{"compound": "C8H13NO6", "space_group": "P21", "method": "r²SCAN+rVV10", "elastic constant (C46) [GPa]": 0.5}
{"compound": "BaScNi4P4", "space_group": "P4/mmm", "method": "DFT (r2SCAN)", "mean interband ε2 from 800 to 2500 nm": 28}
{"compound": "cobalt manganite", "space_group": "P41", "method": "r²SCAN+U", "electron mass (in the ab plane) [m_e]": 1.7, "electron mass (along c) [m_e]": 2.9}
{"compound": "TlIn5Se7", "space_group": "P21/m", "method": "r²SCAN+rVV10", "elastic constant (C44) [GPa]": 27.1, "elastic constant (C55) [GPa]": 16.0, "elastic constant (C66) [GPa]": 26.9, "elastic constant (C15) [GPa]": 1.6, "elastic constant (C25) [GPa]": 2.3, "elastic constant (C35) [GPa]": 0.1}